First-principles data

GaAl3N4 (P21), In substituting for Ga, 1 in 4
functional: DFT-r2SCAN
unit-cell parameter a: 5.449 Å
lattice parameter b: 5.069 Å
c: 6.292 Å
average nearest-neighbor distance at the 4-coordinate dopant site: 2.113 Å
lattice volume change on a per-atom basis: 2.049 %

MgHg2ZnS4 (P3m1), Li substituting for Hg (site 2 of 2), 1 in 8
functional: DFT-HSE06
remark: doubtful
cell spin magnetic moment: 0.000 μB
highest spin moment of any atom: 0.000 μB

orthorhombic N2OTaY(100) surface (Pnma), slab thickness = 8.5 Å
functional: DFT-HSE06
surface energy: 1.71 J/m2

cubic AgCa2In (Fm-3m), Pt_Ag center, 1 in every 8 substituted
functional: DFT-HSE06
density of states N(E) averaged over approximately EF ± 0.4 eV: 0.523 states/eV per atom

In4PAs3 (R-3m), (10-10) surface, 3.4 Å film
functional: DFT-HSE06
remark: doubtful: it includes the strain energy of another functional's geometry
surface energy: 0.50 J/m2

C2Mg, slab model of the (110) surface, approx. thickness 14 Å, Ge instead of the outermost C
functional: WC
ionization potential: 5.31 eV

LiScPdSn (F-43m), Tl substituting for Sn, 1 in 8
functional: DFT (LDA)
remark: doubtful: it includes the strain energy of another functional's geometry
substitutional energy: 1.11 eV

Cu2GeTe3, (010) film, about 13 Å thick, with Se for the outermost Te
functional: DFT-r2SCAN
E_vac − EF: 4.74 eV

TiVN (P21/c), (001) surface, 8.6 Å film
functional: SevenNet-l3i5 (machine-learned potential)
surface energy: 2.34 J/m2

tetragonal Cd4FeOSe4(100) surface (I-4), slab thickness = 4.5 Å
functional: LDA+SOC
magnetization M: 0.41 Bohr magnetons per atom

tetragonal Ce2PbPd2(100) surface (P4/mbm), slab thickness = 3.9 Å
functional: DFT-r2SCAN
E_vac − EF: 3.25 eV

MgHg4Se2S2Te (C2)
functional: DFT-PBEsol
ΔEf: -0.40 eV/atom

monoclinic BrFr2N2(010) surface (C2/m), slab thickness = 5.0 Å
functional: DFT-r2SCAN
theoretical E_gap: 0.00 eV

rhombohedral Au6SiSr (R-3m)
functional: vdW-DF
density of states N(E) averaged over approximately EF ± 0.2 eV: 0.328 states/eV per atom

Ba2Zn (I4/mmm), (110) surface, 5.7 Å film
functional: PET-OMat-S (machine-learned potential)
surface energy: 0.27 J/m2

tetragonal SiTa2 (I4/mcm), In_Si center, In doping level: 12.5%
functional: OFR2
density of states N(E) averaged over approximately EF ± 0.4 eV: 0.595 states/eV per atom